compound	functional	remark	formation energy E_f [eV]
F at a three-coordinated site next to Sn in the polar phase of HfO2 (Δμ(O) = −2 eV)	VASP (HSE06 single points, Freysoldt)	Fermi level 2 eV below the conduction edge	1.58